When the reaction O-SiH2(NEt2)* + O3 → O-SiH(NEt2)(OOOH)* (oxidant's insertion; following O-H* + SiH2(NEt2)2 → O-SiH2(NEt2)* + HNEt2; the grafted Si is bonded to one O of the surface) on hydroxylated α-cristobalite SiO$_2$(101) with 4.9 single silanols per nm² (lateral cell area of 1.63 nm²) is calculated with HSE06-D3(BJ)//r2SCAN+rVV10 (remark: not checked against measurements), the reactant adsorption energy (negative if bound) is -0.17 eV, the reaction energy from separated reactants to product is -3.62 eV and the best-site reaction energy, separated reactants to product (best of the sites found) is -3.92 eV.